First-principles data

BN (F-43m), C on B's site next to Si on B's site, charge +1, spin 1/2, about Cs symmetry, nucleus: B with 4 N at 1.54 to 1.57 Å, 2.32 Å from the atom with the most spin / HSE06 hybrid DFT (remark: this charge is never the stable one; in a test radical the isotropic part was over 25% off the all-electron value) / boron-11 hyperfine tensor eigenvalue closest to zero: 15.7 MHz / boron-11 HFC principal value (second largest in magnitude): 17.5 MHz / boron-11 HFC principal value (largest in magnitude): 20.8 MHz / core spin-polarisation contribution to the ¹¹B Fermi contact term: -0.53 MHz